Computed values

With DFT-PBEsol, we obtain for a neutral Al-on-Zn antisite in Ag3Zn3Al in P63/m (28-atom cell) a mean density of states in a window of roughly ±0.4 eV centred on EF of 0.245 states/eV per atom.
With DFT-r2SCAN, we obtain for Al2Au2U in Cmme, no. 67 (remark: not the ground state) a mean density of states in a window of roughly ±0.4 eV centred on EF of 0.837 states/eV per atom, a spin polarization P close to the Fermi level of 44.31 % and a largest atomic spin magnetic moment of 2.686 μ_B.
Calculations on In4Ti2Ca in I4/mmm, no. 139 with DFT-r2SCAN yield a mean density of states in a window of roughly ±0.4 eV centred on EF of 0.776 states/eV per atom, a Hill-averaged shear modulus GH of 43.77 GPa, a Hill-averaged Young's modulus of 109.9 GPa, a C11 of 117.8 GPa, a C12 of 61.91 GPa and a C13 of 48.18 GPa.
Calculations on YSc2GaC in P4/mmm with DFT-PBEsol yield a mean density of states in a window of roughly ±0.4 eV centred on EF of 0.417 states/eV per atom, a Hill-averaged shear modulus GH of 79.67 GPa, a Hill-averaged Young's modulus of 188.3 GPa, a C11 of 218.8 GPa, a C12 of 51.41 GPa and a C13 of 30.43 GPa.